Calculated properties

cubic zinc selenide (110) on rhombohedral NaHoS2(10-14), fit 2 / r2SCAN+rVV10 / interface separation energy: 0.538 J/m2 / minimum distance across the interface d_min: 2.43 Å / interfacial dipole energy: 1.12 eV
I4/mmm ZrH2(101) on C2/m GaTe(20-1) / r2SCAN+rVV10 (remark: this method failed a lab check: work of separation) / interface separation energy: 0.447 J/m2
cubic HoTl(100) on cubic potassium fluoride (100) / r2SCAN+rVV10 (remark: this method failed a lab check: work of separation) / interface separation energy: 0.880 J/m2
Pnma PtSi(100) on I4/mmm Pt2Si(101) / r2SCAN+rVV10 / interface separation energy: 2.44 J/m2 / minimum distance across the interface d_min: 2.44 Å / contact potential difference Φ(film) − Φ(substrate): 0.0940 eV
cubic sodium fluoride (100) on monoclinic lanthanum vanadate (010) / r2SCAN+rVV10 / interface separation energy: 0.485 J/m2 / minimum distance across the interface d_min: 2.25 Å / interfacial dipole energy: -1.17 eV
tungsten(110) deposited on Zr-terminated 211 MAX-structured zirconium tin carbide (0001) / r2SCAN+rVV10 / work of interfacial separation per unit area: 4.68 J/m2 / work of adhesion (limited to the metal's work of cohesion): 4.68 J/m2 / angle of contact: 78.7 ° / interface distance d_int: 2.56 Å
cubic lithium chloride (100) on silica(001) [P4_12_12] / r2SCAN+rVV10 / interface separation energy: 1.09 J/m2 / minimum distance across the interface d_min: 1.84 Å / interfacial dipole energy: -2.19 eV
cubic copper(100) on cubic vanadium nitride (100), fit 2 / r2SCAN+rVV10 / interface separation energy: 1.79 J/m2 / minimum distance across the interface d_min: 2.04 Å / contact potential difference Φ(film) − Φ(substrate): 0.883 eV